* Ca3Ag4Ga2 (space group C2/m): DFT-r2SCAN wavelength of the dip in R(λ) 720 nm, reflectivity at the dip wavelength 62 %
* Ba4Au3Bi (space group #139): DFT-r2SCAN wavelength of the dip in R(λ) 420 nm, reflectivity at the dip wavelength 27 %
* V3CrIr4 (space group #65): DFT-r2SCAN wavelength of the dip in R(λ) 660 nm, reflectivity at the dip wavelength 59 %
* Ba4SrIn5Sn (space group #187): DFT-r2SCAN wavelength of the dip in R(λ) 460 nm, reflectivity at the dip wavelength 49 %
* ZrCo3B (space group #221): DFT-r2SCAN wavelength of the dip in R(λ) 630 nm, reflectivity at the dip wavelength 49 %
* ZrTiW4 (space group #216): DFT-r2SCAN wavelength of the dip in R(λ) 420 nm, reflectivity at the dip wavelength 51 %
* LaPtIn2 (space group #63): DFT-r2SCAN wavelength of the dip in R(λ) 440 nm, reflectivity at the dip wavelength 41 %
* Ca4YSe5 (space group I4/mmm): r²SCAN+rVV10 wavelength of the dip in R(λ) 720 nm, reflectivity at the dip wavelength 5 %
* LaMg5Rh2 (space group #71): DFT-r2SCAN wavelength of the dip in R(λ) 420 nm, reflectivity at the dip wavelength 52 %
* Au2PdSn (space group #216): DFT-r2SCAN wavelength of the dip in R(λ) 660 nm, reflectivity at the dip wavelength 49 %
* Ba2Pd6ZnAs (space group #12): DFT-r2SCAN wavelength of the dip in R(λ) 670 nm, reflectivity at the dip wavelength 47 %
* LiBaTe2 (space group #129): r²SCAN+rVV10 wavelength of the dip in R(λ) 530 nm, reflectivity at the dip wavelength 10 %
* Mg2Cu2Al3 (space group #12): DFT-r2SCAN wavelength of the dip in R(λ) 520 nm, reflectivity at the dip wavelength 63 %
* NaLaCu2P2 (space group #164): DFT-r2SCAN wavelength of the dip in R(λ) 490 nm, reflectivity at the dip wavelength 31 %
* HfZr2 (space group #63): DFT-r2SCAN wavelength of the dip in R(λ) 700 nm, reflectivity at the dip wavelength 59 %
* Pt2HfGa (space group #194): DFT-r2SCAN wavelength of the dip in R(λ) 520 nm, reflectivity at the dip wavelength 34 %